1. monoclinic HfO2 in P21/c, Ca on Hf's site next to N on O's site: HSE (remark: the host may rearrange around Ca_Hf(0)) complex binding energy for neutral pair from neutral constituents (energy cost of separating the pair) 2.57 eV